First-principles data

[r2SCAN with HSE06 band edges] WC–BeTe (110) interface (remark: this method failed a lab check: a barrier's change between two contacts on one III–V crystal; this method failed a lab check: a barrier's change between two nitrides or other such compounds on Si or Ge): electron barrier = 1.65 eV, hole barrier = 0.758 eV
[r2SCAN with HSE06 band edges] Rh2Si on Si(110): electron barrier = 0.566 eV, hole barrier = 0.553 eV
[r2SCAN+rVV10 with HSE06 band edges] marcasite-type NiSb2 (110) on a cubic Ba2MgWO6 (110) substrate (remark: this method failed a lab check: a barrier's change between two metals on one substrate): electron barrier = 1.16 eV, hole barrier = 3.13 eV
[r2SCAN+rVV10 with HSE06 band edges] NiTe2–1L WSi2N4 interface (remark: this method failed a lab check: a barrier's change between two contacts, against spectra): electron barrier = 1.58 eV, hole barrier = 1.11 eV
[r2SCAN+rVV10 with HSE06 band edges] fcc Pt (111) on a wolframite-type NiWO4 (120) substrate (remark: this method failed a lab check: a barrier's change between two metals on one substrate): electron barrier = 1.31 eV, hole barrier = 2.58 eV
[r2SCAN+rVV10 with HSE06 band edges] P63/mmc Ti2AlC(0001) on Fd-3m C(110), fit 4 (remark: this method failed a lab check: a barrier's change between two metals on one substrate): electron barrier = 4.55 eV, hole barrier = 0.759 eV
[r2SCAN+rVV10 with HSE06 band edges] tetragonal BaNb7O9 (001) on a cubic SrO (100) substrate (remark: this method failed a lab check: a barrier's change between two metals on one substrate): electron barrier = 1.35 eV, hole barrier = 3.43 eV
[r2SCAN with hybrid band edges] a-ZrO1.22N0.52 on GaN (remark: a learned potential made the glass; this method failed a lab check: barrier for electrons): electron barrier = 0.806 eV
[r2SCAN+rVV10 with HSE06 band edges] P6/mmm YSi2(10-10) on Fm-3m NaCl(100) (remark: this method failed a lab check: a barrier's change between two metals on one substrate): electron barrier = 3.17 eV, hole barrier = 3.51 eV
[r2SCAN+rVV10 with HSE06 band edges] cubic Ir (111) on a rock-salt CdO (100) substrate (remark: this method failed a lab check: a barrier's change between two metals on one substrate): electron barrier = -0.839 eV, hole barrier = 1.72 eV
[r2SCAN+rVV10 with HSE06 band edges] TiSi2 (010) (Cmcm) on a hexagonal Li3P (0001) substrate (remark: this method failed a lab check: a barrier's change between two metals on one substrate): electron barrier = -0.138 eV, hole barrier = 1.42 eV
[r2SCAN+rVV10 with HSE06 band edges] cubic YZn (100) on a cubic NaF (100) substrate (remark: this method failed a lab check: a barrier's change between two metals on one substrate): electron barrier = 3.07 eV, hole barrier = 5.77 eV
[r2SCAN+rVV10 with HSE06 band edges] fluorite-type PtIn2 (111) on a hexagonal Si3N4 (0001) substrate (remark: this method failed a lab check: a barrier's change between two metals on one substrate): electron barrier = 5.01 eV, hole barrier = 0.783 eV
[r2SCAN+rVV10 with HSE06 band edges] hexagonal Cd (10-10) on an orthorhombic SrHfO3 (010) substrate (remark: this method failed a lab check: a barrier's change between two metals on one substrate): electron barrier = 1.93 eV, hole barrier = 3.82 eV
[r2SCAN+rVV10 with HSE06 band edges] monoclinic Ni3Sn4 (100) on an orthorhombic ZnSiN2 (120) substrate (remark: this method failed a lab check: a barrier's change between two metals on one substrate): electron barrier = 2.58 eV, hole barrier = 2.30 eV
[r2SCAN+rVV10 with HSE06 band edges] tetragonal MoO2 (001) on a cubic CaO (100) substrate (remark: this method failed a lab check: a barrier's change between two metals on one substrate): electron barrier = 2.06 eV, hole barrier = 3.26 eV